## a free-standing (010) film of 6 cation layers cut from polar orthorhombic (Pca21) Hf0.5Zr0.5O2, polar axis c, Hf and Zr in alternate planes, with 1 H2O taken up on each face per 27 Å² cell
r²SCAN on r²SCAN+rVV10 geometries results
remark: the same calculation in r2SCAN+rVV10 missed its lab check
surface energy γ (mean of both faces, relative to the crystal and free H2O at 0 K): 0.82 J m-2
E_ads per H2O on the clean slab (negative if exothermic): -1.897 eV

## Mo [Im-3m], (533) surface, unreconstructed, vicinal to (211)
RPBE on rescaled PBEsol geometries results
remark: not checked against measurements
surface energy γ: 2.81 J m-2
observed: Mo (Im-3m): mean surface energy 1.96 J/m² (at melting point)

## AlRu [Pm-3m], (6 -1 1) surface plane, unreconstructed, vicinal to Al-ended (100), third lowest-energy edge termination in PBEsol at midway chemical potentials, whose least coordinated atom is Al with 7 neighbours, with 1 fewer Al atom per period than the crystal and its terraces would have
PBEsol results
remark: not checked against measurements
surface energy γ (chemical potentials midway between the pure elements' limits): 2.01 J m-2

## a free-standing (-111) film of 5 cation layers cut from monoclinic (P21/c) HfO2, with 3 H2O taken up on each face per 44 Å² cell
LDA on r²SCAN+rVV10 geometries results
remark: the same calculation in r2SCAN+rVV10 missed its lab check
surface energy γ (mean of both faces, relative to the crystal and free H2O at 0 K): -0.40 J m-2
E_ads per H2O on the clean slab (negative if exothermic): -1.630 eV